Compound  Space group  System  Theory  Result
CHAsO  Cmc21  -  optB86b-vdW  mass density 4.21 g cm⁻³; signed distance to the hull of all other phases (positive above) 559 meV atom⁻¹
thorium trichloride  P63/m  no spin  r2SCAN  mass density 5.23 g cm⁻³; E_coh 4.74 eV/atom; total DOS at the Fermi energy 0.276 per eV per atom